{"formula": "wurtzite GaN with Sr on 12.5% of the cation sites and Zr on 12.5% of the cation sites", "case": "stress-free, one quasi-random Ga36Sr6Zr6N48 cell, single domain", "xc": "r²SCAN+rVV10", "remark": "not checked against measurements", "elastic constant C11 [GPa]": 247, "elastic constant C12 [GPa]": 121, "elastic constant C13 [GPa]": 105, "elastic constant C33 [GPa]": 253, "elastic constant C44 [GPa]": 63}
{"formula": "methylated amorphous SiO2 (a model of SiOCH), with 2.8 Si-CH3 and 1.4 OH per nm²", "case": "AlCl3 adsorbed, 1.45 nm² cell", "xc": "transition-state theory on optB88-vdW//r²SCAN+rVV10", "remark": "not checked against measurements; one patch of a glass that a learned potential made; the slab may have a lower form", "Arrhenius activation energy of molecular desorption (250 °C) [eV]": 1.30, "log10 of the rate constant of molecular desorption in s⁻¹ (150 °C)": 1.4, "log10 of the rate constant of molecular desorption in s⁻¹ (250 °C)": 4.4, "log10 of the rate constant of molecular desorption in s⁻¹ (350 °C)": 6.4, "log10 of the rate constant of molecular desorption in s⁻¹ (450 °C)": 7.8}
{"formula": "vapor-phase elimination of atomic F from SnF3I to give SnF2I", "xc": "CCSD(T)//ωB97X-D3(BJ)", "remark": "not checked against measurements", "bond dissociation energy at 0 K [eV]": 4.65}
{"formula": "perovskite CaZrO3", "case": "(001) film at +3% biaxial strain, space group Cc, pseudocubic axes a ≤ b, single domain at 0 K and fixed strain", "xc": "LDA", "remark": "not checked against measurements; r2SCAN+rVV10 missed a lab check of how strain shifts anatase's soft mode", "polarization induced by 1 MV/cm (normal to the film, in the softer sense) [μC/cm²]": 1.66, "energy density stored at 1 MV/cm (normal to the film, in the softer sense) [J/cm³]": 0.83}
{"formula": "gas-phase reaction ZnMe(NEtMe) → ZnHMe + MeN=CHMe", "xc": "ωB97M-V//PBE0-D3(BJ)", "remark": "not checked against measurements", "reaction enthalpy at 298 K [kJ/mol]": 85.5, "Gibbs energy of reaction at 298 K and 1 bar [kJ/mol]": 43, "Gibbs energy of reaction at 500 K and 1 bar [kJ/mol]": 11, "Gibbs energy of reaction at 700 K and 1 bar [kJ/mol]": -21}
{"formula": "F-43m GaAs host with zinc incorporated at 3.12% of the gallium lattice positions (6.9×10²⁰ cm⁻³)", "case": "periodic dopants in charge state q = 0, undoped lattice parameters from r2SCAN, w/o SOC", "xc": "LAK on r²SCAN geometries", "remark": "not checked against measurements", "number of free holes per dopant": 1}
{"formula": "H loss from SiH3OC(CH3)(CHC(CH3)(O))* to form SiH2OC(CH3)(CHC(CH3)(O))* + H* on IrSi(011) (Si-terminated, axis convention b < a < c)", "xc": "rev-vdW-DF2", "remark": "the saddle has no imaginary mode on a rigid slab; it probably has a faster way to split; the saddle is mainly another motion than the bond's breaking", "Si-H distance in the transition state (breaking bond) [Å]": 1.55, "net Bader charge on the adsorbate in the transition state [e]": -0.85, "zero-point correction to the forward barrier [eV]": 0.00}
{"formula": "Sn_Nb at the 180° (11-20) DW in R3c-LiNbO3", "case": "Y-wall, charge state -1, defect site (0, 0, 0) in rhombohedral coordinates of the non-polar reference structure, 82 Å² wall area per defect", "xc": "r²SCAN on r²SCAN+rVV10 geometries", "remark": "not checked against measurements; uncorrected for its images' field, which can attract the wall", "barrier for the wall to step through the defect (easier direction) [eV]": 0.126, "barrier for the wall to step through the defect (harder direction) [eV]": 0.127, "highest overall climb for the wall to pass the defect (easier direction) [eV]": 0.359, "highest overall climb for the wall to pass the defect (harder direction) [eV]": 0.360}
{"formula": "wurtzite GaN co-doped with Ca (8.33% of cation sites) and Hf (8.33% of cation sites)", "case": "(0001) film, +2% epitaxial strain, one Ga40Ca4Hf4N48 SQS supercell", "xc": "LDA", "remark": "not checked against measurements", "static permittivity perpendicular to c (at fixed strain)": 11.16, "static permittivity along c (at fixed strain)": 13.18}
{"formula": "the reaction cyclo[C(C)CCHCHCH]* → CCHCHCHCC* on Al/Ni-terminated NiAl(110)", "xc": "r²SCAN+rVV10//rev-vdW-DF2", "remark": "the same calculation in rev-vdW-DF2 missed its lab check", "activation barrier from the adsorbed reactant [eV]": 0.61}
{"formula": "wurtzite AlN with Ca on 4.17% of the cation sites and V on 2.08% of the cation sites", "case": "stress-free, one quasi-random Al45Ca2VN48 cell, single domain", "xc": "r²SCAN", "remark": "not checked against measurements", "elastic constant C11 [GPa]": 373, "elastic constant C12 [GPa]": 136, "elastic constant C13 [GPa]": 110, "elastic constant C33 [GPa]": 344, "elastic constant C44 [GPa]": 112}
{"formula": "vacant O site near the interface of amorphous Al2O3 on bixbyite-phase In2O3(001)", "case": "2.4 Å into the bixbyite In2O3 from interface 1, total charge 0, reaction: the O vacancy + H2 → 2 H on its cations", "xc": "HISS", "remark": "one path at one site in one model; not checked against measurements", "forward barrier [eV]": 0.40}
{"formula": "amorphous Al2O3 on monolayer MoS2", "case": "Al atom (bonded to 4 O at 1.72 to 1.79 Å; 5.6 Å into the amorphous Al2O3 from the interface) in a stack", "xc": "HSE06 on HSE06+D3(BJ) geometries", "remark": "one small model of the interface", "intrinsic-atomic-orbital (IAO) charge of Al (ground state) [e]": 1.38}
{"formula": "O3/monolayer WS2, freestanding", "case": "non-dissociative adsorption, θ = 0.72 nm⁻²", "xc": "RPBE-D3//r²SCAN+rVV10", "remark": "not checked against measurements", "adsorption energy (negative if bound) [eV]": -0.21}
{"formula": "O vacancy with added N near the amorphous HfO2/amorphous In2O3 interface", "case": "0.0 angstroms inside the HfO2 (amorphous) from interface 1", "xc": "r²SCAN", "remark": "one site in one model; shallow levels aren't counted; includes a wider rearrangement of the stack", "stable charge with the Fermi level at the VBM of amorphous In2O3 [e]": 4, "stable charge with the Fermi level at the CBM of amorphous In2O3 [e]": -1}
{"formula": "Mo", "sg": "Im-3m", "case": "In on Mo's site", "xc": "r²SCAN", "remark": "the same calculation in PBEsol missed its lab check", "isotropic principal value of the elastic dipole (positive if it expands the crystal) [eV]": 6.5}
{"formula": "amorphous In-Ga oxide (In:Ga = 1:2)", "case": "Ga atom (bonded to 6 O at 1.86 to 2.24 Å), defect-free, quenched sample 1", "xc": "r²SCAN", "remark": "such values missed their lab check; a learned potential made the glass", "quadrupole coupling C_Q of ⁷¹Ga [MHz]": -26.7, "field-gradient asymmetry η": 0.55}
{"formula": "H3PO4-mediated water attack that cleaves the Si–O bond of Si(CH3)(OH)2-OSiH3 (a molecular model of a low-κ organosilicate) in aqueous solution", "case": "3 additional explicit H₂O, etchant at 1 mol L⁻¹, associative reaction path", "xc": "PBE0-D3(BJ)/SMD//B3LYP-D4", "remark": "this method missed its lab check", "Gibbs energy barrier at 25 °C (largest rise from the reactants or any minimum reached first) [kJ/mol]": 92.6, "log10 of the Eyring rate per bond in s⁻¹ (25 °C, 1 mol/L of etchant)": -3.4}
{"formula": "dissociation of adsorbed SiClF2 into SiClF* and F* on Si-terminated CoSi2(111)", "xc": "r²SCAN+rVV10//rev-vdW-DF2", "remark": "the same calculation in rev-vdW-DF2 missed its lab check", "activation barrier from the adsorbed reactant [eV]": 0.59}
{"formula": "monoclinic ZrO2", "case": "B at an interstitial site (B_i)", "xc": "DD-RSH-CAM", "remark": "a lower state may be missing; this method missed its lab check", "transition level above valence band (+3/+1) [eV]": 4.75, "transition level below conduction band (+3/+1) [eV]": 1.54, "transition level above valence band (+1/-1) [eV]": 5.52, "transition level below conduction band (+1/-1) [eV]": 0.77}
{"formula": "amorphous HfO2 with 6.7 F per nm²", "case": "reaction HfI2* + 2 F* → Hf vacancy + HfF2I2(g) at a top Hf atom (originally bonded to 5 F and 1 O), 1.19 nm² cell", "xc": "RPBE//r²SCAN+rVV10", "remark": "not checked against measurements; a state may be metastable; one patch of a glass that a learned potential made; the surface is metastable, as it has a lower form", "desorption energy of the etch product [eV]": 1.20}
{"formula": "[Pd(H2O)4]²⁺ + C2H4NO2⁻ = [Pd(C2H4NO2)(H2O)2]⁺ + 2 H2O (aqueous)", "case": "ligand, in any protonation state: glycinate", "xc": "ωB97M-V/SMD//B3LYP-D4 with 12 explicit outer waters", "remark": "this method missed its lab check; the method's mean absolute error on like measurements is 1.8 log units; a structure keeps a stray imaginary mode", "log10 of the binding constant at 25 °C": 14.9, "standard Gibbs energy of reaction at 25 °C [kJ/mol]": -84.8}
{"formula": "oxygen vacancy (V_O) in amorphous indium gallium zinc oxide with In:Ga:Zn = 1:1:4", "case": "simulation cell of 156 atoms, sample ID 2", "xc": "HSE06 + transition-state theory with r²SCAN prefactors", "remark": "a learned potential made the glass; not checked against measurements; corrected for the glass's own relaxation", "log10 of the defect's diffusivity in cm²/s (at 400 °C, Fermi level at the conduction band minimum, with trapping at charge 0)": -10.6}
{"formula": "gas-phase reaction SiF(CH3)3 → SiF(CH2)(CH3)2 + H", "xc": "optB88-vdW//PBE0-D3(BJ)", "remark": "not checked against measurements", "reaction enthalpy at 298 K [kJ/mol]": 419.3}